Crystal, Case, Theory, Remark, Result
GaN(0001) fully capped at the top Ga atoms by OH (three in four) and H2O (one in four), "recoil ejection of H2O from the surface, single trajectory, recoil energy 2.574 eV, whole H2O group kicked along the outward surface normal, 1 O–Ga bond to the surface, group's O atom 0.52 Å below the topmost atom, 1.05 nm² cell, 0 K", r2SCAN molecular dynamics, "may be off, as the trajectory didn't conserve energy well", surface-normal KE of H2O at 10.3 fs 1.88 eV; surface-normal KE of H2O at 23.8 fs 1.16 eV; surface-normal KE of H2O at 38.8 fs 0.86 eV; surface-normal KE of H2O at 56.8 fs 0.65 eV; surface-normal KE of H2O at 76.3 fs 0.52 eV
rearranged form of amorphous Al2O3 with OH, "recoil ejection of H2O from the surface, kick along the outward normal to the group H2O as a whole, which has 1 O-Al bond to the surface and whose O lies 1.98 Å below the highest atom, 1.11 nm² cell at 0 K, one trajectory after a recoil of 1.923 eV", r2SCAN molecular dynamics, "may be off, as the trajectory didn't conserve energy well; a learned potential made the glass", surface-normal KE of H2O at 206.8 fs 0.11 eV